Calculated properties

formula & space group & theory & remark & highest Γ-point phonon frequency [cm^-1] \\
\hline
Sr2Al3Ge & Pmm2 & HSE06 & without LO-TO splitting & 413 \\